First-principles data

Calculations on MgIn$_5$ [No. 189] with PBE yield a theoretical energy gap of 0.0 eV.

Calculations on the CuPt-ordered In$_{0.5}$Al$_{0.5}$P (11-20) surface (8.1 Å film) with PBEsol yield an ionisation energy of 5.5 eV.

With PBE, we obtain for the Zr$_\text{Ti}$ defect in ordered Hf$_{0.75}$Ti$_{0.25}$N [No. 221] (1 in 4) a DOS within ~0.4 eV of E$_F$ of 0.355 states/eV per atom.

Calculations on an isolated sheet of PbSnBr$_4$ [No. 12] (2 layers) with WC yield an electron affinity (EA) of 4.3 eV.